With r2SCAN, we obtain for ScRu2Si in Cmcm a formation energy of -0.71 eV/atom.
With r2SCAN, we obtain for TlBO2 in P4_1 a formation energy of -1.97 eV/atom.
With r²SCAN+U, we obtain for Sr3ZnNiO6 in R-3c a formation energy of -2.30 eV/atom.
With r²SCAN+rVV10, we obtain for Cs4Ce3USe8 in R-3m a formation energy of -1.92 eV/atom.
With r2SCAN, we obtain for NbPd3Al2 in P4/mmm a formation energy of -0.70 eV/atom.
Calculations on LiMgCrO4 in Cmcm with r²SCAN+U yield a formation energy of -2.31 eV/atom.
Calculations on PdO2 in Pnnm with r2SCAN yield a formation energy of -0.45 eV/atom.
Calculations on K2BaMgBr6 in P2_1/c with r²SCAN+rVV10 yield a formation energy of -2.02 eV/atom.
Calculations on CrFe2Co in P4/mmm with r2SCAN yield a formation energy of 0.10 eV/atom.
With r2SCAN, we obtain for NiAsTe in P2_1/c a formation energy of -0.20 eV/atom.
With r2SCAN, we obtain for Li2GeAs2 in P2_1/c a formation energy of -0.44 eV/atom.
With r²SCAN+rVV10, we obtain for C5H5NO2 in P212121 a formation energy of -0.39 eV/atom.